r²SCAN+rVV10 and r²SCAN gives CdHg₂S₃ [#36] a mean electronic permittivity of 7.96.

r²SCAN+rVV10 predicts that Al₂Se₅ [#12] has a volume of 25 Å³/atom.